Calculated properties

ωB97M-V/C-PCM//B3LYP-D4 predicts that the aqueous cleavage of the Si-N bond of Si(NH2)3-NHSiH3 (a cluster model of silicon nitride) by NH2O⁻ (3 further explicit waters, etchant at 1 mol/L, associative path) (remark: this method missed its lab check) has a Gibbs energy of the reactant complex relative to the separated reactants (25 °C) of 22.6 kJ/mol, a Gibbs energy of the first transition state relative to the separated reactants (Si-O forms, 25 °C) of 46.9 kJ/mol, a Gibbs energy of the first intermediate relative to the separated reactants (adduct, 25 °C) of 27.1 kJ/mol, a Gibbs energy of the second transition state relative to the separated reactants (H transfer, 25 °C) of 65.6 kJ/mol, a Gibbs energy of the second intermediate relative to the separated reactants (adduct, 25 °C) of 70.3 kJ/mol and a Gibbs energy of the product complex relative to the separated reactants (25 °C) of -0.8 kJ/mol.
ωB97M-V/C-PCM//B3LYP-D4 gives Si–Si scission by aqueous HF/CH3COOH in Si(SiH₃)₂(OH)-SiH₃ (Si cluster model) (associative reaction path, 1 M etchant as a preformed complex, 3 added explicit waters) (remark: this method missed its lab check) a Gibbs energy of the reactant complex relative to the separated reactants (25 °C) of 33.2 kJ/mol, a Gibbs energy of the first transition state relative to the separated reactants (Si-F forms, 25 °C) of 77.8 kJ/mol, a Gibbs energy of the intermediate relative to the separated reactants (adduct, 25 °C) of 66.7 kJ/mol, a Gibbs energy of the second transition state relative to the separated reactants (Si-Si breaks and H transfer, 25 °C) of 95.4 kJ/mol and a Gibbs energy of the product complex relative to the separated reactants (25 °C) of -81.1 kJ/mol.
r2SCAN-D4/SMD//B3LYP-D4 predicts that the Ge(SiH₃)(OH)₂-SiH₃ + HO₂⁻ reaction in aqueous solution (Ge–Si bond oxidation, SiGe cluster model) (2 additional explicit water molecules, 1 M etchant, stepwise oxidation) (remark: this method missed its lab check) has a Gibbs energy of the reactant complex relative to the separated reactants (25 °C) of 8.4 kJ/mol, a Gibbs energy of the first transition state relative to the separated reactants (Ge-O forms, 25 °C) of 18.7 kJ/mol, a Gibbs energy of the first intermediate relative to the separated reactants (adduct, 25 °C) of 11.4 kJ/mol, a Gibbs energy of the second transition state relative to the separated reactants (Si-O forms and Ge-O breaks, 25 °C) of 30.0 kJ/mol, a Gibbs energy of the second intermediate relative to the separated reactants (with the bond whole, 25 °C) of -1.6 kJ/mol and a Gibbs energy of the third transition state relative to the separated reactants (Ge-Si breaks, 25 °C) of 10.1 kJ/mol.
ωB97M-V/C-PCM//B3LYP-D4 predicts that the aqueous oxidation of the Si-Si bond of Si(SiH3)2(OH)-SiH3 (a cluster model of silicon) by peracetic acid with HF (3 more explicit waters, c(etchant) = 1 mol/L, etchant preassembled, oxidation in multiple steps) (remark: this method missed its lab check) has a Gibbs energy of the reactant complex relative to the separated reactants (25 °C) of 19.0 kJ/mol, a Gibbs energy of the first transition state relative to the separated reactants (Si-O forms and H transfer, 25 °C) of 101.6 kJ/mol, a Gibbs energy of the intermediate relative to the separated reactants (adduct, 25 °C) of 84.2 kJ/mol, a Gibbs energy of the second transition state relative to the separated reactants (Si-O forms, Si-Si breaks and O-O breaks, 25 °C) of 91.9 kJ/mol and a Gibbs energy of the product complex relative to the separated reactants (25 °C) of -504.6 kJ/mol.
LC-ωPBE-D3(BJ)/SMD//B3LYP-D4 gives the Ge wet-etch step modeled by Ge-Ge cleavage of the GeH(GeH₃)₂-GeH₃ cluster with F⁻(aq) (1 M etchant, +3 explicit H2O, direct reaction, no adduct formed) (remark: this method missed its lab check) a Gibbs energy of the reactant complex relative to the separated reactants (25 °C) of 34.9 kJ/mol, a Gibbs energy of the first transition state relative to the separated reactants (Ge-F forms and Ge-Ge breaks, 25 °C) of 164.3 kJ/mol, a Gibbs energy of the intermediate relative to the separated reactants (with the bond broken and a new group on the center, 25 °C) of 161.0 kJ/mol, a Gibbs energy of the second transition state relative to the separated reactants (Ge-O forms and H transfer, 25 °C) of 174.2 kJ/mol and a Gibbs energy of the product complex relative to the separated reactants (25 °C) of 79.9 kJ/mol.
ωB97M-V/C-PCM//B3LYP-D4 predicts that the cleavage of the Zr–O bond by H₃PO₄ in water for the Zr(OH)₃-OZr(OH)₃ cluster model of ZrO₂ (3 additional explicit waters, etchant concentration 1 mol/L, via initial coordination of the entering group to the metal) (remark: this method missed its lab check; includes the metal's uptake of water; the metal may hold too few waters; forms with a further bridge, which can be much lower, were left out) has a Gibbs energy of the reactant complex relative to the separated reactants (25 °C) of -112.6 kJ/mol, a Gibbs energy of the first transition state relative to the separated reactants (Zr-O forms, 25 °C) of -99.0 kJ/mol, a Gibbs energy of the first intermediate relative to the separated reactants (with the bond whole and a new group other than water on the metal, 25 °C) of -161.0 kJ/mol, a Gibbs energy of the second transition state relative to the separated reactants (Zr-O forms, 25 °C) of -95.4 kJ/mol, a Gibbs energy of the second intermediate relative to the separated reactants (with the bond whole and a new group other than water on the metal, 25 °C) of -139.5 kJ/mol and a Gibbs energy of the third transition state relative to the separated reactants (2 H transfers, 25 °C) of -85.3 kJ/mol.
LC-ωPBE-D3(BJ)/SMD//B3LYP-D4 gives the aqueous cleavage of the Si-Si bond of Si(SiH3)F2-SiH3 (a cluster model of silicon) by water (helped by H3PO4) (3 further explicit waters, etchant at 1 mol/L, associative path) (remark: this method missed its lab check) a Gibbs energy of the reactant complex relative to the separated reactants (25 °C) of 15.1 kJ/mol, a Gibbs energy of the first transition state relative to the separated reactants (Si-O forms and H transfer, 25 °C) of 55.2 kJ/mol, a Gibbs energy of the intermediate relative to the separated reactants (adduct, 25 °C) of 36.6 kJ/mol, a Gibbs energy of the second transition state relative to the separated reactants (Si-Si breaks and 2 H transfers, 25 °C) of 98.8 kJ/mol and a Gibbs energy of the product complex relative to the separated reactants (25 °C) of -89.8 kJ/mol.
DLPNO-CCSD(T)/CBS//B3LYP-D4 plus ωB97M-V/SMD solvation predicts that the aqueous cleavage of the Si-Si bond of Si(OH)3-SiH3 (a cluster model of silicon) by water (3 further explicit waters, in pure water, associative path) (remark: this method missed its lab check) has a Gibbs energy of the reactant complex relative to the separated reactants (25 °C) of 13.2 kJ/mol, a Gibbs energy of the first transition state relative to the separated reactants (Si-O forms, 25 °C) of 59.6 kJ/mol, a Gibbs energy of the first intermediate relative to the separated reactants (adduct, 25 °C) of 50.5 kJ/mol, a Gibbs energy of the second transition state relative to the separated reactants (Si-Si breaks and H transfer, 25 °C) of 111.8 kJ/mol, a Gibbs energy of the second intermediate relative to the separated reactants (with the bond broken and a new group on the center, 25 °C) of 86.1 kJ/mol and a Gibbs energy of the third transition state relative to the separated reactants (3 H transfers, 25 °C) of 85.9 kJ/mol.
PBE0-D3(BJ)/SMD//B3LYP-D4 predicts that rupture of the silicon–carbon bond of the low-k organosilicate model compound Si(CH₃)₃-CH₃ by the OH⁻ anion in an aqueous medium (1 M etchant, +3 explicit H2O, direct reaction, no adduct formed) (remark: this method missed its lab check) has a Gibbs energy of the reactant complex relative to the separated reactants (25 °C) of 28.1 kJ/mol, a Gibbs energy of the transition state relative to the separated reactants (Si-O forms, Si-C breaks and 2 H transfers, 25 °C) of 182.9 kJ/mol and a Gibbs energy of the product complex relative to the separated reactants (25 °C) of -71.8 kJ/mol.
ωB97M-V/C-PCM//B3LYP-D4 predicts that HCl attack on Ga(OH)₂(H₂O)–OZn(OH)(H₂O)₂ with rupture of the Ga–O bond in aqueous solution (molecular model of indium, gallium, zinc or tin oxides such as IGZO or ITO) (3 more waters included explicitly, 1 mol dm⁻³ etchant with its components already associated, metal first takes up the new ligand) (remark: this method missed its lab check; includes the metal's uptake of water; the metal may hold too few waters; forms with a further bridge, which can be much lower, were left out) has a Gibbs energy of the reactant complex relative to the separated reactants (25 °C) of -70.7 kJ/mol, a Gibbs energy of the first transition state relative to the separated reactants (Ga-Cl forms, 25 °C) of -55.4 kJ/mol, a Gibbs energy of the intermediate relative to the separated reactants (with the bond whole and a new group other than water on the metal, 25 °C) of -61.4 kJ/mol, a Gibbs energy of the second transition state relative to the separated reactants (Ga-O breaks, 25 °C) of -37.1 kJ/mol and a Gibbs energy of the product complex relative to the separated reactants (25 °C) of -29.3 kJ/mol.
PBE0-D3(BJ)/SMD//B3LYP-D4 gives Si-Si scission by OH⁻(aq) (Si model cluster: SiH₂(OH)-SiH₂OH) (1 M etchant, 3 more waters treated explicitly, associative channel) (remark: this method missed its lab check) a Gibbs energy of the reactant complex relative to the separated reactants (25 °C) of -22.3 kJ/mol, a Gibbs energy of the first transition state relative to the separated reactants (Si-O forms and H transfer, 25 °C) of 19.6 kJ/mol, a Gibbs energy of the first intermediate relative to the separated reactants (adduct, 25 °C) of 12.1 kJ/mol, a Gibbs energy of the second transition state relative to the separated reactants (Si-Si breaks, 25 °C) of 33.4 kJ/mol, a Gibbs energy of the second intermediate relative to the separated reactants (with the bond broken and a new group on the center, 25 °C) of 3.3 kJ/mol and a Gibbs energy of the third transition state relative to the separated reactants (H transfer, 25 °C) of 6.5 kJ/mol.
ωB97M-V/SMD//B3LYP-D4 gives Si–H bond cleavage by H2O in the Si(GeH₃)₃–H cluster model of SiGe in aqueous solution (microsolvated by 3 additional waters, in pure water, associative channel) (remark: this method missed its lab check) a Gibbs energy of the reactant complex relative to the separated reactants (25 °C) of 21.4 kJ/mol, a Gibbs energy of the intermediate relative to the separated reactants (adduct, 25 °C) of 119.1 kJ/mol, a Gibbs energy of the second transition state relative to the separated reactants (Si-H breaks and 2 H transfers, 25 °C) of 144.3 kJ/mol and a Gibbs energy of the product complex relative to the separated reactants (25 °C) of -24.5 kJ/mol.
PBE0-D3(BJ)/SMD//B3LYP-D4 gives the aqueous Ge–Si oxidation reaction between H₂O₂ and the Ge(SiH₃)(OH)₂–SiH₃ molecular cluster model of SiGe (3 additional explicit water molecules, 1 M etchant, stepwise oxidation) (remark: this method missed its lab check) a Gibbs energy of the reactant complex relative to the separated reactants (25 °C) of 13.0 kJ/mol, a Gibbs energy of the first transition state relative to the separated reactants (Si-O forms and 2 H transfers, 25 °C) of 75.5 kJ/mol, a Gibbs energy of the first intermediate relative to the separated reactants (with the bond whole, 25 °C) of 79.2 kJ/mol, a Gibbs energy of the second transition state relative to the separated reactants (Ge-Si breaks, 25 °C) of 79.8 kJ/mol, a Gibbs energy of the second intermediate relative to the separated reactants (with the bond broken and nothing in its place, 25 °C) of 41.3 kJ/mol and a Gibbs energy of the third transition state relative to the separated reactants (Ge-O forms, O-O breaks and 2 H transfers, 25 °C) of 72.0 kJ/mol.
PBE0-D3(BJ)/SMD//B3LYP-D4 predicts that the aqueous cleavage of the Si-O bond of SiF3-OSi(OSiH3)3 (a cluster model of SiO2) by H3PO4 (3 further explicit waters, etchant at 1 mol/L, associative path) (remark: this method missed its lab check) has a Gibbs energy of the reactant complex relative to the separated reactants (25 °C) of 20.4 kJ/mol, a Gibbs energy of the first intermediate relative to the separated reactants (adduct, 25 °C) of 13.2 kJ/mol, a Gibbs energy of the second intermediate relative to the separated reactants (adduct, 25 °C) of 40.2 kJ/mol, a Gibbs energy of the third transition state relative to the separated reactants (Si-O breaks, 25 °C) of 48.6 kJ/mol and a Gibbs energy of the product complex relative to the separated reactants (25 °C) of 26.2 kJ/mol.
r2SCAN-D4/SMD//B3LYP-D4 gives Si(GeH₃)₂F–GeH₃ + H2O (aqueous Si–Ge cleavage, SiGe cluster model) (microsolvated by 3 additional waters, in pure water, associative channel) (remark: this method missed its lab check) a Gibbs energy of the reactant complex relative to the separated reactants (25 °C) of 21.8 kJ/mol, a Gibbs energy of the first transition state relative to the separated reactants (Si-O forms and 2 H transfers, 25 °C) of 59.6 kJ/mol, a Gibbs energy of the first intermediate relative to the separated reactants (adduct, 25 °C) of 60.7 kJ/mol, a Gibbs energy of the second transition state relative to the separated reactants (Si-Ge breaks, 25 °C) of 79.0 kJ/mol, a Gibbs energy of the second intermediate relative to the separated reactants (with the bond broken and a new group on the center, 25 °C) of 60.4 kJ/mol and a Gibbs energy of the third transition state relative to the separated reactants (2 H transfers, 25 °C) of 52.3 kJ/mol.
ωB97M-V/SMD//B3LYP-D4 gives the aqueous cleavage of the Ti-O bond of Ti(OH)3-OTi(OH)3 (a cluster model of TiO2) by water (helped by NH3) (3 further explicit waters, etchant at 1 mol/L, hydrolysis) (remark: this method missed its lab check; includes the metal's uptake of water; the metal may hold too few waters; forms with a further bridge, which can be much lower, were left out) a Gibbs energy of the reactant complex relative to the separated reactants (25 °C) of -5.9 kJ/mol, a Gibbs energy of the transition state relative to the separated reactants (Ti-O breaks, 25 °C) of 34.0 kJ/mol and a Gibbs energy of the product complex relative to the separated reactants (25 °C) of 16.8 kJ/mol.
PBE0-D3(BJ)/SMD//B3LYP-D4 gives the NH₃-assisted Si-O hydrolysis step in aqueous etching of SiO₂ (modeled by the SiF₃-OSiH₃ cluster) (1 M etchant, 3 more waters treated explicitly, associative channel) (remark: this method missed its lab check) a Gibbs energy of the reactant complex relative to the separated reactants (25 °C) of 32.2 kJ/mol, a Gibbs energy of the first intermediate relative to the separated reactants (adduct, 25 °C) of 6.3 kJ/mol, a Gibbs energy of the second intermediate relative to the separated reactants (adduct, 25 °C) of -35.1 kJ/mol, a Gibbs energy of the third transition state relative to the separated reactants (Si-O forms, 25 °C) of -0.2 kJ/mol, a Gibbs energy of the third intermediate relative to the separated reactants (adduct, 25 °C) of -6.0 kJ/mol and a Gibbs energy of the fourth transition state relative to the separated reactants (3 H transfers, 25 °C) of 22.5 kJ/mol.
LC-ωPBE-D3(BJ)/SMD//B3LYP-D4 gives the aqueous cleavage of the Si-Br bond of SiH(SiH3)2-Br (a cluster model of silicon after a halogen's etch) by OH⁻ (3 further explicit waters, etchant at 1 mol/L, direct path with no adduct) (remark: this method missed its lab check) a Gibbs energy of the reactant complex relative to the separated reactants (25 °C) of 31.1 kJ/mol and a Gibbs energy of the product complex relative to the separated reactants (25 °C) of -86.0 kJ/mol.
LC-ωPBE-D3(BJ)/SMD//B3LYP-D4 gives the cleavage of the In–O bond by H₃PO₄ in water for the In(OH)₂(H₂O)-OIn(OH)₂(H₂O) cluster model of In₂O₃ (3 additional explicit waters, etchant concentration 1 mol/L, via initial coordination of the entering group to the metal) (remark: this method missed its lab check; includes the metal's uptake of water; the metal may hold too few waters; forms with a further bridge, which can be much lower, were left out) a Gibbs energy of the reactant complex relative to the separated reactants (25 °C) of -78.4 kJ/mol, a Gibbs energy of the first transition state relative to the separated reactants (In-O forms, 25 °C) of -55.9 kJ/mol, a Gibbs energy of the first intermediate relative to the separated reactants (with the bond whole and a new group other than water on the metal, 25 °C) of -71.0 kJ/mol, a Gibbs energy of the second intermediate relative to the separated reactants (with the bond whole and a new group other than water on the metal, 25 °C) of -93.7 kJ/mol, a Gibbs energy of the third transition state relative to the separated reactants (In-O forms, 25 °C) of -78.0 kJ/mol and a Gibbs energy of the third intermediate relative to the separated reactants (with the bond whole and a new group other than water on the metal, 25 °C) of -99.6 kJ/mol.
LC-ωPBE-D3(BJ)/SMD//B3LYP-D4 predicts that the aqueous cleavage of the Ga-O bond of GaF2(H2O)-OGa(OH)2(H2O) (a cluster model of Ga2O3) by H3PO4 (3 further explicit waters, etchant at 1 mol/L, a path on which the metal first binds the new group) (remark: this method missed its lab check; includes the metal's uptake of water; the metal may hold too few waters; forms with a further bridge, which can be much lower, were left out) has a Gibbs energy of the reactant complex relative to the separated reactants (25 °C) of -19.8 kJ/mol, a Gibbs energy of the first transition state relative to the separated reactants (Ga-O forms, 25 °C) of 6.4 kJ/mol, a Gibbs energy of the first intermediate relative to the separated reactants (with the bond whole and a new group other than water on the metal, 25 °C) of -22.2 kJ/mol, a Gibbs energy of the second transition state relative to the separated reactants (3 H transfers, 25 °C) of -17.2 kJ/mol, a Gibbs energy of the second intermediate relative to the separated reactants (with the bond whole and a new group other than water on the metal, 25 °C) of -48.5 kJ/mol and a Gibbs energy of the third transition state relative to the separated reactants (Ga-O breaks, 25 °C) of -7.6 kJ/mol.
r2SCAN-D4/SMD//B3LYP-D4 gives the Ge wet-etch step modeled by Ge-Ge cleavage of the GeH₂(OH)-GeH₃ cluster with F⁻(aq) (1 M etchant, 3 more waters treated explicitly, associative channel) (remark: this method missed its lab check) a Gibbs energy of the reactant complex relative to the separated reactants (25 °C) of 24.5 kJ/mol, a Gibbs energy of the first intermediate relative to the separated reactants (adduct, 25 °C) of 45.1 kJ/mol, a Gibbs energy of the second transition state relative to the separated reactants (Ge-Ge breaks, 25 °C) of 109.5 kJ/mol, a Gibbs energy of the second intermediate relative to the separated reactants (with the bond broken and a new group on the center, 25 °C) of 104.4 kJ/mol, a Gibbs energy of the third intermediate relative to the separated reactants (with the bond broken and a new group on the center, 25 °C) of 107.9 kJ/mol and a Gibbs energy of the fourth transition state relative to the separated reactants (H transfer, 25 °C) of 110.2 kJ/mol.
ωB97M-V/C-PCM//B3LYP-D4 predicts that Si-Si scission by OH⁻(aq) (Si model cluster: Si(OH)₃-SiH₃) (1 further explicit water, etchant at 1 mol/L, associative path) (remark: this method missed its lab check; with so few waters the separated reactants lie too high, so the etchant seems too reactive) has a Gibbs energy of the reactant complex relative to the separated reactants (25 °C) of -43.0 kJ/mol, a Gibbs energy of the first transition state relative to the separated reactants (Si-O forms and H transfer, 25 °C) of -1.6 kJ/mol, a Gibbs energy of the first intermediate relative to the separated reactants (adduct, 25 °C) of -31.1 kJ/mol, a Gibbs energy of the second transition state relative to the separated reactants (Si-Si breaks, 25 °C) of -36.2 kJ/mol, a Gibbs energy of the second intermediate relative to the separated reactants (with the bond broken and a new group on the center, 25 °C) of -75.8 kJ/mol and a Gibbs energy of the third transition state relative to the separated reactants (H transfer, 25 °C) of -53.9 kJ/mol.
ωB97M-V/SMD//B3LYP-D4 gives the aqueous cleavage of the Si-Si bond of Si(SiH3)(OH)2-SiH3 (a cluster model of silicon) by HO2⁻ (keeping its O-O bond) (3 further explicit waters, etchant at 1 mol/L, associative path) (remark: this method missed its lab check) a Gibbs energy of the reactant complex relative to the separated reactants (25 °C) of -13.8 kJ/mol, a Gibbs energy of the first transition state relative to the separated reactants (Si-O forms, 25 °C) of 12.1 kJ/mol, a Gibbs energy of the intermediate relative to the separated reactants (adduct, 25 °C) of -7.2 kJ/mol, a Gibbs energy of the second transition state relative to the separated reactants (Si-Si breaks and H transfer, 25 °C) of 11.1 kJ/mol and a Gibbs energy of the product complex relative to the separated reactants (25 °C) of -109.6 kJ/mol.
PBE0-D3(BJ)/SMD//B3LYP-D4 gives the aqueous cleavage of the Ge-O bond of Ge(OH)3-OSiH3 (a cluster model of SiGe's oxide) by water (helped by NH3) (3 further explicit waters, etchant at 1 mol/L, associative path) (remark: this method missed its lab check) a Gibbs energy of the reactant complex relative to the separated reactants (25 °C) of 16.6 kJ/mol, a Gibbs energy of the first transition state relative to the separated reactants (Ge-O forms and H transfer, 25 °C) of 28.7 kJ/mol, a Gibbs energy of the intermediate relative to the separated reactants (adduct, 25 °C) of 9.6 kJ/mol, a Gibbs energy of the second transition state relative to the separated reactants (Ge-O breaks, 25 °C) of 36.8 kJ/mol and a Gibbs energy of the product complex relative to the separated reactants (25 °C) of 8.9 kJ/mol.